CoPtNi2Si4 (I4mm) (I4mm order with 20% unlike pairs) was studied in SevenNet-0 (machine-learned potential) (remark: doubtful: it relaxed to a cell whose proportions differ from the given one's by over 8%), where its volume equals 12 A^3/atom.